We ran drift-diffusion with the PBEsol/HSE06 barrier on the TiN/HfO2/SiO2 interface model with HfO2 and SiO2 thicknesses of 2.6 and 0.4 nm, 1 Y in its cap plane and 2 N in its oxygen plane and found that its threshold voltage is 0.171 V. When the TiC/1.8 nm HfO2/0.7 nm SiO2 gate stack with 3 C in the O layer is calculated with our DFT code (r2SCAN), the threshold voltage is 0.437 V, the log10 of the gate leakage current density is -4.57 A/cm², the sheet carrier concentration in the channel is 3.81 10¹²/cm² and the effective work function φ_eff is 4.64 eV. We ran drift-diffusion with the PBEsol/HSE06 barrier on HfN on 2.6 nm HfO2 and 0.5 nm SiO2, oxygen plane with 1 C and 2 N, contact plane with 3 Ga, second plane with 3 C and 1 vacant and found that its threshold voltage is -0.0829 V. When TaC electrode on a HfO2/SiO2 dielectric bilayer (2.5 nm/0.5 nm) with the oxygen plane containing 3 carbon and the second plane containing 2 nitrogen is calculated with VASP (PBE), the threshold voltage is 0.136 V, the log10 of the gate leakage current density is -5.10 A/cm², the sheet carrier concentration in the channel is 9.23 10¹²/cm² and the effective work function φ_eff is 4.34 eV.